{"formula": "polar orthorhombic hafnia", "sg": "Pca21", "case": "Hf-site Mg paired with O-site C (Mg_Hf–C_O), charge +4, at a 4-fold site of O, C1 symmetry, atom: the defect's Mg, with 4 O, 1 C and 1 Hf as neighbours", "xc": "DFT (r2SCAN)", "Einstein frequency along the stiffest axis (all other atoms fixed) [1/cm]": 511, "Einstein wavenumber along the intermediate principal axis (all other atoms fixed) [1/cm]": 426, "Einstein wavenumber along the softest principal axis (all other atoms fixed) [1/cm]": 191}
{"formula": "c-boron nitride", "case": "vacancy on the B sublattice paired with B-site C (V_B–C_B), charge -1, Cs symmetry, atom: the defect's C, with 4 N as neighbours", "xc": "HSE06 at r²SCAN's lattice", "Einstein frequency along the stiffest axis (all other atoms fixed) [1/cm]": 1051}
{"formula": "B3 aluminum arsenide", "case": "Al-site Si paired with As-site O (Si_Al–O_As), charge 0, C3v symmetry, atom: the defect's O, with 3 Al as neighbours", "xc": "DFT (r2SCAN)", "Einstein frequency along the stiffest axis (all other atoms fixed) [1/cm]": 448, "Einstein wavenumber along the intermediate principal axis (all other atoms fixed) [1/cm]": 447, "Einstein wavenumber along the softest principal axis (all other atoms fixed) [1/cm]": 310}
{"formula": "C-type yttria", "case": "O-site F paired with Y-site Al (F_O–Al_Y), charge +1, C1 symmetry, atom: the defect's Al, with 4 O as neighbours", "xc": "DFT (r2SCAN)", "Einstein frequency along the stiffest axis (all other atoms fixed) [1/cm]": 455, "Einstein wavenumber along the intermediate principal axis (all other atoms fixed) [1/cm]": 418, "Einstein wavenumber along the softest principal axis (all other atoms fixed) [1/cm]": 391}
{"formula": "3C-SiC", "sg": "F-43m", "case": "B on C's site next to B on Si's site, 3C polytype, charge -1, C3v symmetry, atom: the defect's B nearest to C, with 3 C and 1 B as neighbours", "xc": "DFT (r2SCAN)", "Einstein frequency along the stiffest axis (all other atoms fixed) [1/cm]": 642, "Einstein wavenumber along the intermediate principal axis (all other atoms fixed) [1/cm]": 641, "Einstein wavenumber along the softest principal axis (all other atoms fixed) [1/cm]": 558}
{"formula": "2H-WSe2", "sg": "P63/mmc", "case": "Cl on Se's site next to Cl on Se's site, 2H polytype, at the measured lattice, charge 0, D3h symmetry, atom: the other of the defect's two Cl, with 3 W as neighbours", "xc": "DFT (r2SCAN)", "remark": "the structure may be metastable in r2SCAN", "Einstein frequency along the stiffest axis (all other atoms fixed) [1/cm]": 241, "Einstein wavenumber along the intermediate principal axis (all other atoms fixed) [1/cm]": 208, "Einstein wavenumber along the softest principal axis (all other atoms fixed) [1/cm]": 207}
{"formula": "zincblende gallium phosphide", "sg": "F-43m", "case": "H interstitial paired with the H interstitial (H_i–H_i), charge 0, D2d symmetry, atom: one of the defect's two H, with 1 H as neighbours", "xc": "DFT (r2SCAN)", "Einstein frequency along the stiffest axis (all other atoms fixed) [1/cm]": 2943, "Einstein wavenumber along the intermediate principal axis (all other atoms fixed) [1/cm]": 733, "Einstein wavenumber along the softest principal axis (all other atoms fixed) [1/cm]": 394}
{"formula": "wurtzite gallium nitride", "sg": "P63mc", "case": "N self-interstitial paired with a N self-interstitial (N_i–N_i), charge +1, C1 symmetry, atom: one of the defect's two N, with 2 N and 1 Ga as neighbours", "xc": "DFT (r2SCAN)", "Einstein frequency along the stiffest axis (all other atoms fixed) [1/cm]": 1046, "Einstein wavenumber along the intermediate principal axis (all other atoms fixed) [1/cm]": 862, "Einstein wavenumber along the softest principal axis (all other atoms fixed) [1/cm]": 334}
{"formula": "2H-molybdenum disulphide", "sg": "P63/mmc", "case": "S-site F paired with S-site C (F_S–C_S), 2H polytype, at the measured lattice, charge -1, Cs symmetry, atom: the defect's C, with 3 Mo as neighbours", "xc": "DFT (r2SCAN)", "Einstein frequency along the stiffest axis (all other atoms fixed) [1/cm]": 700, "Einstein wavenumber along the intermediate principal axis (all other atoms fixed) [1/cm]": 628, "Einstein wavenumber along the softest principal axis (all other atoms fixed) [1/cm]": 587}
{"formula": "monoclinic zirconium dioxide", "case": "Zr-site Ta paired with Zr-site Si (Ta_Zr–Si_Zr), charge -1, C1 symmetry, atom: the defect's Si, with 3 O as neighbours", "xc": "RPBE at r²SCAN's lattice", "Einstein frequency along the stiffest axis (all other atoms fixed) [1/cm]": 421}
{"formula": "HfZrO4", "sg": "Pc", "case": "N on O's site next to Ta on Hf's site, polar orthorhombic phase, Hf and Zr in alternate (001) planes, charge -2, at a 4-fold site of O, C1 symmetry, atom: the defect's N, with 1 Ta, 2 Zr, 1 Hf and 4 O as neighbours", "xc": "PBEsol at r²SCAN's lattice", "Einstein frequency along the stiffest axis (all other atoms fixed) [1/cm]": 678}
{"formula": "quartz (silica)", "sg": "P3221", "case": "F interstitial paired with Si-site Al (F_i–Al_Si), charge -1, C1 symmetry, atom: the defect's Al, with 4 O as neighbours", "xc": "PBEsol at r²SCAN's lattice", "Einstein frequency along the stiffest axis (all other atoms fixed) [1/cm]": 591}